Computed values

The (100) surface of Mg3Ag3Zn2 (space group Immm) (6.7 Å film) was studied in PET-OMat-S (machine-learned potential), where its γ_surf equals 0.87 J/m².

Within DFT (r2SCAN), Hf6B3N2 (space group C2/m) (remark: doubtful) is found to have an atomic volume of 14.1 Å³/atom.

The (100) face of tetragonal Sr1 Te3 (space group P-42₁m) (slab thickness = 7.8 Å) was studied in DFT-PBEsol, where its electron affinity χ equals 4.14 eV.

Within PET-OMat-S+D3(BJ) (machine-learned potential), monoclinic Bi5 S4 Sb1 Te5 (space group Cm) is found to have an atomic volume of 29.9 Å³/atom.

Within MACE-MPA-0 (machine-learned potential), the (001) surface of Au2Cu (space group I4/mmm) (11.0 Å film) is found to have a γ_surf of 0.65 J/m².

Within DFT (r2SCAN), an In atom occupying a Ti lattice site (InTi) in Ruddlesden–Popper Sr₃Ti₂O₇ (sublattice concentration 1/8) is found to have a total spin moment per cell of 0.993 μ_B and a largest on-site spin moment of 0.112 μ_B.

Within DFT (r2SCAN), Mg2CdZnS4 (space group I-42m) is found to have an a-axis lattice constant of 5.671 Å and a unit-cell parameter c of 11.18 Å.

The (11-20) face of trigonal ordered In₀.₅Al₀.₅As₀.₅Sb₀.₅ (space group P3m1) (slab thickness = 6.5 Å) was studied in hybrid DFT (HSE06), where its calculated E_g (direct) equals 1.179 eV.

Within hybrid DFT (HSE06), the (010) face of monoclinic Ag1 Cd1 In1 S3 (space group Cm) (slab thickness = 4.1 Å) is found to have a calculated E_g (direct) of 2.639 eV.

Within PBEsol+D3(BJ), a Te atom occupying a P lattice site (TeP) (site 1 of 2) in monoclinic As2 In3 P1 (space group Pm) (sublattice concentration 1/4) (remark: doubtful: it includes the strain energy of another functional's geometry) is found to have a substitutional energy of 0.49 eV.

The (11-20) face of rhombohedral Mg1 Se2 Sr1 (space group R-3m) (slab thickness = 10.3 Å) was studied in r2SCAN+SOC, where its γ_surf equals 0.71 J/m².

Within HSE12s, the (100) face of orthorhombic La1 Rh1 Sn2 (space group Cmcm) (slab thickness = 11.3 Å) is found to have a workfunction of 3.77 eV.

Within vdW-DF3-opt2, a W atom occupying a Nb lattice site (WNb) (12-fold site) in tetragonal As4 Nb5 (space group I4/m) (sublattice concentration 1/15) (remark: doubtful: it includes the strain energy of another functional's geometry) is found to have a substitutional energy of 0.54 eV.

rhombohedral Bi1 Li2 O6 Ta1 (space group R3) was studied in hybrid DFT (HSE06), where its calculated largest E_g near the Fermi energy equals 3.267 eV and its calculated gap between the highest occupied and lowest unoccupied levels equals 3.267 eV.

Within DFT (r2SCAN), orthorhombic Ba2 Cu2 O1 S3 (space group Fmmm) is found to have a bulk elastic modulus of 62 GPa.

A film, in (001) orientation, of Mg3 Pd1 Pt1 (approximately 9 Å in thickness, {110}-oriented in the parent tetragonal frame, lithium in place of the outermost magnesium) was studied in DFT-PBEsol, where its calculated electronic band gap equals 0.00 eV.